Computed values

crystal, symmetry, system, functional, remark, work function Φ [eV], measured
In2CO, No. 160, "(11-20) surface plane, 9.2 Å slab", DFT-PBEsol, doubtful, 4.70, -
Mo3SnTe8, No. 6, "two-dimensional (2D) nanosheet, 1-layer slab", PBE+D3(BJ), doubtful, 4.53, -
ordered NiGe0.5Si0.5, No. 31, "(100) surface plane, 5.1 Å slab", DFT-PBEsol, -, 4.63, -
Ti2NbN3, No. 139, "(110) surface plane, 6.4 Å slab", DFT (LDA), -, 3.09, -
CaBe2Ge2, No. 129, "(100) surface plane, 4.0 Å slab", DFT (LDA), -, 3.87, -
NiAs-type IrSn, -, "(10-10) surface plane, 10.4 Å slab", DFT-r2SCAN, -, 4.48, -
Hf4CN, Cmmm, "(010) surface, 11.3 Å film", DFT-PBEsol, -, 3.47, -
CuSnO2, P4mm, "sheet, 1 layer", DFT (LDA), doubtful, 5.54, -
TaSnTe4, No. 10, "two-dimensional (2D) nanosheet, 1-layer slab", PBE+D3(BJ), -, 4.97, -
alpha-tungsten disilicide, -, "(001) surface plane, 15.6 Å slab", DFT-PBEsol, -, 4.53, WSi2 (I4/mmm): work function 4.7 eV (300 K)
Ca2MgPtPd, No. 44, "(100) surface plane, 8.7 Å slab", DFT-PBE, -, 3.23, -
TiNbO4, No. 119, "(100) surface plane, 3.9 Å slab", DFT-PBEsol, -, 3.97, -
WMo, Cmme, "(110) surface, 9.0 Å film", DFT-PBEsol, -, 4.19, -
AuCu, Pmmn, "(100) surface, 5.6 Å film", DFT-PBE, -, 4.79, -
fluorite-type AuGa2, -, "(111) surface plane, 7.0 Å slab", DFT-r2SCAN, -, 4.28, -
HfVS4, C2/m, "sheet, 2 layers", PBE+D3(BJ), -, 5.84, -
Ru2Pt, No. 71, "(010) surface plane, 3.8 Å slab", LDA+SOC, -, 5.50, -
FeCoNi, -, "(100) film, about 12 Å thick ({0001} on the underlying hexagonal axes), with Pt for the outermost Co", DFT (LDA), -, 5.51, -
ThNi, No. 62, "(100) surface plane, 6.9 Å slab", DFT-PBEsol, -, 2.82, -
IrNiSi2, No. 26, "(010) surface plane, 17.9 Å slab", DFT-PBE, -, 4.68, -
FeB-type titanium monosilicide, -, "(100) surface plane, 16.3 Å slab", DFT-PBE, -, 2.94, -
CaHfIrZn, No. 216, "(110) surface plane, 9.4 Å slab", DFT-PBE, -, 2.30, -
nickel diantimonide (NiSb2), -, "(100)-cut slab, slab thickness of about 10 Å", DFT-PBEsol, -, 4.48, -
Ge3C, No. 187, "(11-20) surface plane, 3.6 Å slab", DFT-PBEsol, -, 4.73, -